Computed values

According to HSE06, an Er_W center in 2H-tungsten(IV) selenide has a d_min(Er–Se), q = 0 of 2.68 Å, an Er off-site displacement, q = 0 of 0.02 Å, a d_min(Er–Se), q = -2 of 2.68 Å, an Er off-site displacement, q = -2 of 0.01 Å, a d_min(Er–Se), q = -3 of 2.67 Å and an Er off-site displacement, q = -3 of 0.01 Å.